First-principles data

crystal	system	functional	remark	result
a-In-Ga-O (In:Ga = 2:1) containing an F_i defect	site where it relaxes to a fluoride ion in the -1 charge state, F coordinated to Ga (1.98 Å) and In (2.26 Å), Fermi level at the CBM, relative to ½F2	DD-PBE0	a learned potential made the glass; not checked against measurements; one site in one model	defect formation energy, q = -1 -3.25 eV
In_Hf point defect close to the interface of amorphous HfO2 on amorphous InGa3Zn2O8	a-HfO2, 2.2 Å from interface 2, 6-fold O-coordinated site, E_F = VBM of a-InGa3Zn2O8, μ referenced to tetragonal In and hcp Hf	HSE06	one site in one model; a hybrid's energy for a metal is a doubtful reference; not checked against measurements	formation energy (q = +1) 6.36 eV; formation energy (q = 0) 7.74 eV; formation energy (q = -1) 8.68 eV
Hf(HF)NF2/HfN(100) with mixed Hf/N termination	-	RPBE//rev-vdW-DF2	the same calculation in rev-vdW-DF2 missed its lab check	energy of formation from Hf(s), HF(g), NH3(g) and H2(g) -4.69 eV
Zr(CH2) adsorbed on Al-terminated D023-ZrAl3(110)	-	r²SCAN+rVV10//rev-vdW-DF2	the same calculation in rev-vdW-DF2 missed its lab check	reaction energy of formation from solid zirconium, gaseous CH4 and gaseous H2 0.80 eV
interstitial C near the interface of nitrided SiO2 on the polar faces of 4H-SiC	5.5 Å into the amorphous SiO2 from interface 1, the Si face, (0001), of 4H-SiC against nitrided SiO2, bonded to 1 O + 1 Si at charge +2, bonded to 1 O + 2 Si at charge -1, Fermi level at the VBM of 4H-SiC, against graphite	HSE06	one site in one model; not checked against measurements	formation energy (q = +1) 3.81 eV
AlH(N(CH3)2) adsorbed on Al/Cu-terminated θ-CuAl2(101)	-	r²SCAN+rVV10//rev-vdW-DF2	the same calculation in rev-vdW-DF2 missed its lab check	energy of formation from Al(s), CH4(g), NH3(g) and H2(g) 0.71 eV
SiH2I adsorbed on Si-terminated MnP-type RhSi(011) (axes b < a < c) precovered with 4.4 PF3 per nm²	1.58 nm² cell	rev-vdW-DF2	this method missed its lab check on clean surfaces	E_form (ref. SiH4(g), HI(g), H2(g)) -0.96 eV; ΔE_ads relative to the clean surface (positive = weaker adsorption) 1.36 eV
near-interface O vacancy in GeO2/Ge(111)	a-GeO2, 4.7 Å from interface 1, 2-Ge-bonded site, E_F at Ge VBM, chemical potential from the O2 molecule	HISS	one site in one model; not checked against measurements	formation energy (q = +2) 5.03 eV; formation energy (q = +1) 4.89 eV; formation energy (q = 0) 3.32 eV
Al(CH3)2 adsorbed on (110)-oriented, Al/Ni-terminated NiAl after prior adsorption of 5.3 CH3 per nm²	slab cell with a surface area of 0.94 nm²	optB88-vdW//rev-vdW-DF2	the same calculation in rev-vdW-DF2 missed its lab check on clean surfaces	reaction energy of formation from solid aluminum, gaseous CH4 and gaseous H2 -0.06 eV; ΔE_ads relative to the clean surface (positive = weaker adsorption) -0.13 eV
a Ge vacancy near the interface of SiO2 on Si0.75Ge0.25(110) strained to Si	4.8 Å into the Si0.75Ge0.25 from interface 1, at a site bonded to 1 Ge + 3 Si, Fermi level at the VBM of Si0.75Ge0.25, against Ge	HSE06	one site in one model; the carrier is trapped on other atoms nearby; not checked against measurements	formation energy (q = -1) 3.94 eV
Mg_Hf point defect close to the interface of amorphous HfO2 on amorphous InGaZn4O7	0.7 Å deep into the amorphous HfO2 from interface 1, 5-fold coordinated by O, Fermi level at a-InGaZn4O7 VBM, hcp Mg and hcp Hf as references	r2SCAN	one site in one model; not converged with the cell's size; not checked against measurements	formation energy (q = +2) 4.82 eV; formation energy (q = -2) 7.37 eV
adsorbed CH3CH2O on Mo(110) with preadsorbed (CH3)3CN at 2.9 per nm²	slab cell with a surface area of 1.75 nm²	r²SCAN+rVV10//rev-vdW-DF2	the same calculation in rev-vdW-DF2 missed its lab check on clean surfaces	E_form (ref. CH4(g), H2O(g), H2(g)) 0.27 eV
V_O near the a-ZrO2/a-SiO2 interface	depth 2.0 Å in a-ZrO2 from interface 2, site with 3 Zr bonds, Fermi level at the a-ZrO2 valence-band maximum, referenced to O2 molecules	HSE06	one site in one model; a lower structure may be missing; not checked against measurements	formation energy (q = +2) -3.81 eV
Ru(EtCp) adsorbed on Al/Ru-terminated RuAl(110)	-	optB88-vdW//rev-vdW-DF2	the same calculation in rev-vdW-DF2 missed its lab check	reaction energy of formation from solid ruthenium, gaseous CH4 and gaseous H2 5.73 eV
atomic O adsorbed on Al-terminated γ-TiAl(110) precovered with 17.5 Al per nm²	1.37 nm² cell	r²SCAN+rVV10//rev-vdW-DF2	the same calculation in rev-vdW-DF2 missed its lab check on clean surfaces; the slab's lower magnetic state isn't used	formation energy ΔE_f with respect to gaseous H2O and H2 -1.93 eV; ΔE_ads relative to the clean surface (positive = weaker adsorption) 0.16 eV
vacant O site in amorphous In–Sn oxide (In:Sn = 9:1)	averaged over 6 sites having 4 In about the O site, Fermi energy at the conduction band edge, with respect to ½O2	HSE06	a learned potential made the glass; not checked against measurements; some of its traps are shallow in r2SCAN, and may ionise in a larger cell; at some sites another trap is over 1 eV lower	defect formation energy, q = 0 3.34 eV